Relaxed structures from a DFT study of Na on Zn's site at the threading screw (c-type) dislocation in ZnO (P63mc)

They can include metastable forms and reference structures, such as a clean host or a free molecule. Learned potentials proposed many of the starting structures, and made any amorphous part.

The defect in the dipole's cell (NaO336Zn335, charge -1), relaxed in r2SCAN:
672
Lattice="17.7143 -19.567 2.6031 20.9673 19.567 -2.603 0 0 10.4225" pbc="T T T"
O 27.657 12.122 -1.473
O 18.061 12.101 -1.407
O 16.496 14.864 -1.435
O 21.245 12.125 -1.259
O 24.455 12.13 -1.283
O 19.635 14.958 -1.153
Zn 14.759 10.26 -1.076
O 22.852 14.951 -1.086
Zn 16.392 7.492 -0.855
Zn 27.703 10.239 -0.899
Zn 16.387 13.001 -0.868
Zn 26.085 7.437 -0.774
Zn 18.006 10.243 -0.795
O 21.231 17.764 -0.817
Zn 19.61 7.442 -0.667
Zn 21.229 10.248 -0.672
Zn 24.467 10.247 -0.707
Zn 26.095 13.041 -0.687
Zn 17.985 4.661 -0.576
Zn 22.851 7.444 -0.639
Zn 22.848 13.046 -0.584
Zn 19.609 13.057 -0.647
Zn 24.485 4.639 -0.542
Zn 21.228 4.657 -0.48
Zn 17.961 15.845 -0.541
Zn 21.221 15.838 -0.389
Zn 19.614 1.885 -0.234
Zn 22.858 1.876 -0.235
O 35.627 1.865 -0.238
O 5.124 4.647 -0.094
O 32.31 1.881 0.045
Zn 1.869 0.897 0.118
Zn 5.113 0.889 0.116
O 8.299 4.775 0.099
Zn 14.584 -0.882 0.195
Zn 27.592 -0.871 0.178
Zn 8.313 0.847 0.21
Zn 37.291 0.888 0.164
O 9.764 2.133 0.191
O 34.035 4.654 0.245
Zn 33.957 0.85 0.291
O 9.987 7.457 0.423
Zn 16.342 -3.66 0.528
Zn 26.055 -3.67 0.513
Zn 6.724 3.665 0.517
O 30.972 -4.653 0.627
O 11.457 -4.647 0.635
O 11.643 4.651 0.615
O 11.592 10.253 0.556
Zn 30.8 -1.51 0.694
O 30.813 4.658 0.707
Zn 11.534 1.551 0.77
O 13.213 7.471 0.787
Zn 27.609 -6.582 0.92
Zn 29.159 -3.922 0.936
Zn 13.129 -3.586 0.872
Zn 9.825 3.931 0.942
Zn 8.277 6.583 0.866
O 29.244 7.451 0.925
O 14.813 10.277 0.904
Zn 32.486 3.58 0.958
O 8.287 -4.615 1.11
O 13.439 2.001 1.094
O 14.829 4.702 1.145
O 16.424 7.474 1.123
O 27.638 10.244 1.079
O 16.433 13.081 1.102
O 32.771 -1.97 1.158
O 9.962 -1.715 1.225
O 29.212 1.814 1.203
O 27.597 4.649 1.158
Zn 11.539 6.536 1.224
O 26.021 7.45 1.202
O 18.031 10.271 1.181
Zn 11.569 -6.501 1.26
Zn 30.874 -6.502 1.298
O 19.612 7.436 1.311
O 22.823 7.444 1.34
O 21.229 10.265 1.307
O 24.433 10.272 1.272
O 19.639 13.095 1.331
O 26.05 13.088 1.294
Zn 9.954 -9.327 1.398
O 5.109 -4.617 1.424
O 17.985 4.615 1.404
O 24.425 4.623 1.44
Zn 30.925 6.497 1.362
Zn 13.142 9.353 1.377
O 22.841 13.083 1.394
O 18.03 15.914 1.435
Zn 9.977 -3.692 1.528
O 21.204 4.62 1.5
Zn 14.744 12.162 1.52
Zn 8.354 -6.514 1.632
O 6.718 -1.812 1.601
O 26.016 1.825 1.605
Zn 29.299 3.751 1.578
Zn 29.309 9.311 1.552
O 21.24 15.889 1.588
Zn 32.497 -3.82 1.673
O 35.702 -1.774 1.734
O 16.343 1.774 1.672
O 19.576 1.811 1.747
O 22.81 1.815 1.747
Zn 13.144 3.836 1.668
Zn 27.688 6.529 1.716
Zn 14.752 6.598 1.658
Zn 16.366 9.362 1.698
O 3.504 -1.81 1.761
Zn 26.065 9.314 1.814
Zn 17.988 12.14 1.827
Zn 27.674 12.078 1.767
Zn 16.315 14.971 1.778
Zn 17.968 6.527 1.905
Zn 19.601 9.323 1.893
Zn 22.838 9.323 1.935
Zn 24.46 12.121 1.949
Zn 6.763 -3.743 2.025
Zn 16.329 3.729 2.002
Zn 26.083 3.745 2.047
Zn 21.213 6.526 2.011
Zn 24.453 6.523 1.955
Zn 21.219 12.124 1.972
O 17.909 -0.989 2.087
O 21.171 -0.977 2.068
O 24.411 -0.981 2.087
O 1.871 0.982 2.1
O 5.136 0.984 2.104
O 37.277 0.994 2.145
Zn 19.584 14.927 2.079
Zn 22.841 14.907 2.144
Zn 3.508 -3.735 2.191
O 14.552 -1.045 2.228
O 27.587 -1.005 2.167
Zn 30.399 0.782 2.213
O 8.358 1.014 2.211
Zn 19.577 3.739 2.18
Zn 22.829 3.736 2.187
Zn 8.263 -0.923 2.299
Zn 11.06 -0.635 2.278
Zn 27.585 0.927 2.276
Zn 14.625 0.964 2.298
O 33.915 1.043 2.297
O 19.565 -3.754 2.365
O 22.815 -3.758 2.373
Zn 33.939 -1.01 2.439
Zn 21.216 17.687 2.406
O 19.584 -14.92 2.457
O 16.317 -3.752 2.507
O 26.064 -3.767 2.506
Zn 1.88 -0.951 2.51
Zn 5.125 -0.958 2.462
O 30.647 -1.019 2.485
Zn 37.3 -0.953 2.515
Zn 17.952 0.95 2.459
Zn 21.197 0.952 2.482
Zn 24.438 0.955 2.45
O 6.753 3.756 2.508
O 16.317 -14.922 2.553
O 17.96 -12.137 2.647
O 21.205 -12.126 2.613
O 19.582 -9.331 2.647
O 17.961 -6.531 2.616
O 21.195 -6.533 2.554
O 24.442 -6.544 2.643
O 24.418 -12.085 2.73
O 22.811 -9.314 2.675
O 11.543 1.127 2.713
O 14.72 -12.119 2.835
O 16.351 -9.342 2.769
O 14.726 -6.573 2.828
Zn 19.55 -1.831 2.798
Zn 22.791 -1.833 2.805
Zn 3.495 1.824 2.825
O 8.35 6.57 2.843
O 26.064 -9.344 2.858
O 27.666 -6.577 2.896
O 29.274 -3.863 2.89
O 13.079 -3.796 2.86
Zn 16.283 -1.806 2.858
Zn 25.994 -1.835 2.915
Zn 6.718 1.827 2.933
Zn 35.635 1.779 2.942
O 32.433 3.785 2.945
O 9.951 3.854 2.893
Zn 17.965 -15.892 3.034
Zn 21.202 -15.893 3.012
O 13.107 -9.321 3.033
O 9.994 9.324 3.017
O 11.477 -12.113 3.14
Zn 17.968 -4.625 3.126
Zn 21.19 -4.628 3.058
Zn 24.418 -4.633 3.128
Zn 5.098 4.63 3.127
Zn 14.731 -15.92 3.207
Zn 19.591 -13.093 3.199
Zn 22.806 -13.088 3.244
Zn 19.591 -7.449 3.233
O 11.497 -6.51 3.241
Zn 29.089 -1.913 3.168
Zn 9.817 1.926 3.237
O 11.603 6.502 3.206
Zn 16.365 -13.1 3.306
Zn 17.99 -10.284 3.314
Zn 21.198 -10.268 3.273
Zn 22.8 -7.432 3.254
O 30.915 -6.515 3.279
Zn 14.775 -4.676 3.328
O 30.849 6.501 3.343
Zn 24.394 -10.234 3.39
O 9.889 -9.313 3.376
Zn 16.393 -7.466 3.362
Zn 26.003 -7.46 3.432
Zn 27.585 -4.676 3.414
Zn 13.191 -1.935 3.422
Zn 8.253 4.688 3.406
Zn 34.133 4.65 3.412
O 13.211 9.301 3.357
Zn 14.772 -10.268 3.503
O 9.775 -3.838 3.498
Zn 32.565 1.9 3.489
O 29.251 9.309 3.532
O 14.826 12.123 3.5
Zn 13.148 -13.084 3.554
Zn 27.641 -10.235 3.641
O 8.259 -6.549 3.613
O 32.518 -3.722 3.592
O 13.14 3.591 3.636
O 29.122 3.83 3.556
O 14.788 6.465 3.632
Zn 9.928 7.46 3.642
Zn 13.171 -7.457 3.662
Zn 29.244 -7.426 3.735
O 27.607 6.55 3.696
O 16.412 9.294 3.675
O 27.64 12.105 3.746
Zn 11.559 -10.269 3.812
Zn 11.551 -4.627 3.834
O 26.027 9.323 3.792
Zn 11.548 10.281 3.79
O 18.039 12.114 3.803
O 16.46 14.957 3.761
Zn 30.842 -4.619 3.878
Zn 30.904 4.601 3.911
Zn 11.476 4.653 3.869
O 17.998 6.469 3.883
O 24.421 6.482 3.936
O 19.625 9.291 3.87
O 22.833 9.304 3.914
O 24.45 12.141 3.927
Zn 9.957 -7.461 4.029
O 6.692 -3.649 4.015
O 11.35 -1.37 3.989
O 30.714 1.337 4.012
O 16.367 3.65 3.979
O 26.016 3.656 4.036
O 21.215 6.483 3.989
Zn 13.125 7.458 4.035
O 21.241 12.122 3.952
Zn 29.31 7.436 4.142
Zn 14.753 10.27 4.134
O 19.644 14.942 4.062
O 22.861 14.951 4.125
O 3.483 -3.677 4.17
O 19.584 3.68 4.158
O 22.802 3.678 4.167
O 8.19 -0.791 4.278
O 14.608 0.843 4.297
O 27.51 0.798 4.265
Zn 14.687 4.622 4.338
Zn 27.692 10.224 4.321
Zn 16.371 13.072 4.291
Zn 8.282 -4.767 4.393
Zn 9.563 -2.145 4.367
O 5.076 -0.878 4.44
O 34.105 -0.78 4.379
O 17.927 0.893 4.436
O 24.383 0.879 4.431
Zn 12.769 1.735 4.359
Zn 28.927 2.099 4.381
Zn 27.621 4.745 4.438
Zn 16.348 7.448 4.351
Zn 26.044 7.474 4.446
Zn 17.98 10.248 4.405
O 21.269 17.755 4.388
Na 31.828 -1.596 4.47
O 1.877 -0.89 4.487
O 37.34 -0.882 4.486
O 21.171 0.895 4.461
Zn 19.582 7.443 4.54
Zn 21.214 10.245 4.539
Zn 24.448 10.262 4.508
Zn 26.09 13.052 4.526
Zn 5.113 -4.657 4.649
Zn 17.934 4.648 4.637
Zn 22.826 7.45 4.574
Zn 19.601 13.043 4.564
Zn 22.841 13.048 4.629
Zn 21.193 4.659 4.731
Zn 24.436 4.652 4.669
Zn 17.983 15.835 4.66
O 16.342 -1.875 4.846
O 19.58 -1.876 4.779
O 22.829 -1.882 4.786
O 3.533 1.873 4.806
Zn 16.236 1.863 4.802
Zn 21.23 15.832 4.816
Zn 6.687 -1.874 4.925
O 26.104 -1.877 4.9
Zn 35.624 -1.851 4.864
O 6.827 1.863 4.916
Zn 26.007 1.866 4.915
O 35.716 1.901 4.926
O 17.962 -15.813 5.013
O 21.216 -15.818 4.992
O 21.21 -4.653 5.038
Zn 3.483 -1.884 4.998
Zn 19.545 1.881 4.969
Zn 22.791 1.88 4.983
O 17.96 -4.651 5.105
O 24.474 -4.656 5.112
O 29.397 -1.91 5.108
O 5.155 4.641 5.11
O 14.708 -15.825 5.182
O 19.598 -13.041 5.177
O 22.835 -13.032 5.224
O 19.593 -7.447 5.212
O 22.838 -7.436 5.233
O 10.154 1.886 5.167
O 16.348 -13.043 5.284
O 17.985 -10.263 5.292
O 21.216 -10.24 5.252
O 16.381 -7.489 5.339
O 14.79 -4.775 5.308
Zn 17.971 -0.885 5.31
Zn 21.207 -0.897 5.298
Zn 24.455 -0.895 5.318
Zn 1.896 0.898 5.327
Zn 5.157 0.891 5.332
Zn 17.95 -17.743 5.446
O 24.45 -10.226 5.367
O 26.084 -7.456 5.409
O 27.73 -4.67 5.386
O 13.327 -2.128 5.397
Zn 27.785 -0.905 5.387
Zn 14.776 -0.839 5.411
Zn 8.5 0.889 5.416
Zn 37.333 0.886 5.362
O 8.409 4.653 5.375
O 34.136 4.773 5.393
O 13.113 -13.007 5.529
O 14.734 -10.238 5.481
Zn 34.148 0.82 5.495
O 32.671 2.108 5.47
O 13.104 -7.46 5.645
Zn 19.596 -3.677 5.599
Zn 22.834 -3.685 5.602
O 10.003 7.447 5.621
Zn 19.59 -14.947 5.688
O 29.348 -7.443 5.717
Zn 16.364 -3.661 5.718
Zn 26.073 -3.672 5.744
Zn 6.745 3.663 5.748
Zn 16.358 -14.959 5.788
Zn 21.203 -12.121 5.846
O 11.498 -10.26 5.792
Zn 17.995 -6.482 5.843
Zn 21.21 -6.48 5.788
O 11.45 -4.647 5.831
O 11.633 4.65 5.841
O 11.597 10.247 5.768
Zn 17.992 -12.145 5.879
Zn 19.6 -9.304 5.88
Zn 22.81 -9.285 5.913
Zn 24.441 -6.476 5.88
O 31.009 -4.605 5.88
O 30.798 4.644 5.908
Zn 24.398 -12.094 5.978
Zn 16.404 -9.34 6.003
O 9.884 -7.463 6.012
Zn 11.558 -1.538 5.98
Zn 30.903 1.541 6.038
O 13.201 7.448 6.011
Zn 14.783 -12.125 6.055
Zn 26.04 -9.302 6.09
Zn 14.815 -6.58 6.08
Zn 27.666 -6.491 6.117
Zn 29.299 -3.594 6.063
Zn 9.96 3.593 6.084
Zn 8.334 6.499 6.061
O 29.235 7.472 6.124
O 14.812 10.256 6.113
Zn 13.268 -3.923 6.151
Zn 32.62 3.897 6.229
Zn 13.168 -9.333 6.263
O 9.655 -1.995 6.31
O 28.995 1.981 6.336
O 14.808 4.62 6.31
O 16.409 7.443 6.327
O 27.652 10.285 6.3
O 16.466 13.003 6.27
Zn 11.562 -12.142 6.383
Zn 11.559 -6.527 6.444
O 8.268 -4.694 6.368
O 13.132 1.723 6.427
O 27.596 4.698 6.414
O 26.017 7.476 6.423
O 18.036 10.233 6.382
Zn 30.874 -6.448 6.52
Zn 11.525 6.508 6.461
Zn 30.908 6.512 6.547
O 19.617 7.427 6.519
O 21.234 10.263 6.519
O 24.437 10.284 6.486
O 19.645 13.086 6.545
O 26.066 13.105 6.505
Zn 9.958 -9.338 6.606
O 5.111 -4.607 6.63
O 17.987 4.619 6.62
O 24.434 4.615 6.648
O 22.829 7.442 6.553
Zn 13.143 9.332 6.586
O 22.85 13.088 6.607
O 32.631 -1.671 6.703
Zn 13.116 3.702 6.731
O 21.215 4.616 6.711
Zn 14.757 12.137 6.718
O 18.06 15.924 6.651
Zn 32.5 -3.628 6.78
O 16.373 1.818 6.799
Zn 14.74 6.522 6.83
Zn 29.314 9.329 6.765
O 21.263 15.893 6.796
Zn 8.344 -6.586 6.883
Zn 9.952 -3.826 6.886
O 6.753 -1.767 6.897
O 35.805 -1.808 6.867
O 26.061 1.772 6.89
Zn 29.281 3.816 6.922
Zn 16.363 9.331 6.898
O 3.524 -1.806 6.979
O 19.587 1.814 6.951
O 22.826 1.807 6.964
Zn 27.684 6.58 6.956
Zn 26.077 9.347 7.031
Zn 18.017 12.087 7.04
Zn 16.464 14.804 7.026
Zn 17.968 6.531 7.114
Zn 19.612 9.309 7.104
Zn 22.847 9.323 7.146
Zn 6.765 -3.721 7.226
Zn 26.089 3.717 7.247
Zn 16.33 3.75 7.223
Zn 21.219 6.521 7.222
Zn 24.459 6.518 7.167
Zn 21.233 12.121 7.185
Zn 24.477 12.136 7.16
O 17.95 -0.978 7.298
O 21.209 -0.978 7.28
O 24.473 -0.995 7.3
O 1.903 0.983 7.311
O 5.173 0.996 7.316
Zn 19.622 14.917 7.29
O 17.988 -17.686 7.426
Zn 3.514 -3.732 7.408
O 27.825 -1.058 7.424
O 14.733 -1.005 7.412
O 37.327 0.992 7.354
O 8.533 1.05 7.449
Zn 19.584 3.741 7.385
Zn 22.838 3.731 7.403
Zn 22.867 14.913 7.356
Zn 8.471 -0.958 7.519
Zn 12.024 0.653 7.482
Zn 14.823 0.934 7.499
Zn 27.776 0.936 7.505
O 34.103 1.044 7.502
O 22.838 -3.762 7.582
O 19.589 -3.749 7.579
Zn 34.258 -0.916 7.588
Zn 31.486 -0.556 7.619
Zn 21.266 17.686 7.627
O 19.606 -14.918 7.668
O 16.339 -3.75 7.709
O 26.092 -3.771 7.724
Zn 37.364 -0.952 7.715
Zn 1.905 -0.948 7.724
Zn 5.143 -0.944 7.689
Zn 24.455 0.942 7.676
Zn 17.964 0.963 7.656
Zn 21.206 0.952 7.693
O 6.769 3.754 7.727
O 16.352 -14.906 7.768
O 21.225 -12.13 7.825
O 17.974 -6.531 7.823
O 21.21 -6.536 7.767
O 17.98 -12.129 7.858
O 19.596 -9.331 7.859
O 22.832 -9.328 7.89
O 24.454 -6.541 7.858
O 11.551 -1.112 7.92
O 14.757 -12.074 8.034
O 24.462 -12.129 7.952
O 16.369 -9.327 7.98
O 29.338 -3.832 8.05
Zn 19.587 -1.825 8.012
Zn 22.837 -1.837 8.01
O 30.887 1.171 8.015
Zn 3.528 1.831 8.032
O 8.363 6.572 8.036
O 26.073 -9.349 8.066
O 14.747 -6.561 8.057
O 27.689 -6.585 8.09
O 13.143 -3.845 8.102
Zn 16.369 -1.82 8.131
Zn 26.106 -1.822 8.066
Zn 6.801 1.809 8.082
O 10.012 3.801 8.072
Zn 17.986 -15.89 8.244
Zn 21.225 -15.891 8.22
O 13.109 -9.31 8.243
Zn 35.744 1.831 8.202
O 32.496 3.862 8.182
O 9.984 9.315 8.227
Zn 17.992 -4.627 8.326
Zn 21.213 -4.63 8.27
Zn 5.116 4.62 8.349
Zn 14.756 -15.902 8.398
Zn 19.606 -13.091 8.411
O 11.484 -12.102 8.366
Zn 19.604 -7.449 8.444
O 11.495 -6.491 8.427
Zn 24.444 -4.627 8.352
Zn 13.274 -1.915 8.439
O 11.6 6.512 8.442
Zn 16.381 -13.085 8.512
Zn 22.823 -13.096 8.458
Zn 18.003 -10.28 8.529
Zn 21.211 -10.271 8.485
Zn 22.818 -7.441 8.464
O 30.931 -6.512 8.502
Zn 32.645 1.933 8.543
Zn 8.315 4.677 8.543
O 30.847 6.503 8.528
Zn 24.418 -10.265 8.594
O 9.89 -9.286 8.587
Zn 16.415 -7.461 8.588
Zn 26.025 -7.46 8.63
Zn 14.84 -4.678 8.615
Zn 27.648 -4.673 8.565
Zn 29.211 -1.959 8.581
Zn 9.894 1.941 8.639
O 13.212 9.311 8.567
Zn 14.786 -10.235 8.719
O 13.32 3.842 8.701
Zn 34.199 4.676 8.699
O 29.254 9.3 8.743
O 14.838 12.11 8.701
Zn 13.198 -13.001 8.781
Zn 27.646 -10.249 8.847
O 32.675 -3.853 8.765
O 14.84 6.551 8.811
Zn 13.171 -7.443 8.863
Zn 29.257 -7.43 8.946
O 8.31 -6.455 8.857
O 9.958 -3.579 8.855
O 29.28 3.619 8.891
O 27.653 6.475 8.93
Zn 9.923 7.454 8.863
O 16.433 9.322 8.878
Zn 11.557 -10.249 9.025
Zn 11.543 4.632 9.04
O 26.048 9.3 9.007
Zn 11.54 10.261 8.999
Zn 11.62 -4.639 9.085
Zn 30.886 -4.605 9.055
O 18.02 6.479 9.096
O 24.443 6.471 9.145
O 19.643 9.287 9.082
O 22.845 9.3 9.124
O 6.729 -3.643 9.204
O 31.051 -1.437 9.216
O 11.74 1.378 9.199
O 26.054 3.649 9.225
O 16.406 3.652 9.213
Zn 30.965 4.633 9.158
O 21.235 6.48 9.2
Zn 13.141 7.465 9.227
Zn 9.975 -7.439 9.262
O 3.512 -3.675 9.386
O 19.619 3.679 9.364
O 22.837 3.677 9.381
Zn 29.323 7.432 9.371
O 8.489 -0.836 9.519
O 14.902 0.796 9.48
O 27.774 0.83 9.505
Zn 6.748 -7.43 9.576
Zn 8.411 -4.608 9.56
Zn 32.885 -2.153 9.643
Zn 10.332 -1.723 9.579
O 34.268 -0.791 9.565
O 18.02 0.882 9.635
Zn 29.589 1.75 9.583
Zn 13.528 2.15 9.573
Zn 27.729 4.618 9.608
Zn 14.814 4.772 9.593
O 1.921 -0.892 9.702
O 5.167 -0.888 9.665
O 37.391 -0.876 9.693
O 21.227 0.894 9.671
O 24.468 0.888 9.652
Zn 5.16 -4.638 9.863
Zn 6.859 -1.853 10.026
O 19.543 -1.874 9.993
O 22.791 -1.884 9.99
O 26.006 -1.896 10.046
Zn 26.163 1.85 10.033
O 3.499 1.874 10.013
O 16.256 -1.861 10.115
O 6.744 1.877 10.07
Zn 16.407 1.879 10.122
O 17.98 -15.809 10.226
O 21.23 -15.812 10.2
O 21.187 -4.652 10.249
Zn 3.547 -1.876 10.202
Zn 35.769 -1.876 10.192
O 24.442 -4.662 10.331
O 17.927 -4.644 10.309
O 14.733 -15.797 10.387
O 19.596 -13.033 10.389
O 22.832 -13.042 10.436
O 19.573 -7.44 10.423
O 22.818 -7.441 10.442
O 12.93 -1.883 10.369
O 16.353 -13.024 10.493
O 17.969 -10.241 10.506
O 21.205 -10.24 10.463
O 27.614 -4.8 10.542
O 28.989 -2.184 10.524
Zn 17.924 -0.888 10.526
Zn 21.177 -0.897 10.508
Zn 24.405 -0.893 10.523
O 24.432 -10.246 10.57
O 26.037 -7.503 10.607
O 16.338 -7.441 10.563
O 14.676 -4.651 10.584
Zn 17.992 -17.737 10.66
O 14.73 -10.223 10.696
O 13.131 -12.998 10.757
O 13.087 -7.448 10.842
Zn 19.574 -3.678 10.807
Zn 22.812 -3.683 10.814
Zn 19.607 -14.939 10.899
O 29.326 -7.462 10.931
Zn 16.387 -14.935 10.993
O 11.496 -10.25 11.002
Zn 21.196 -6.48 10.998
Zn 17.995 -12.126 11.091
Zn 21.207 -12.121 11.057
Zn 19.595 -9.298 11.091
Zn 22.804 -9.291 11.119
Zn 17.979 -6.472 11.061
Zn 24.424 -6.484 11.083
Zn 24.405 -12.115 11.175
Zn 16.389 -9.301 11.216
O 9.892 -7.449 11.238
Zn 14.798 -12.103 11.281
Zn 26.018 -9.338 11.301
Zn 14.757 -6.495 11.276
Zn 13.163 -9.312 11.476
Zn 11.56 -12.133 11.583
O 17.952 -17.691 12.641
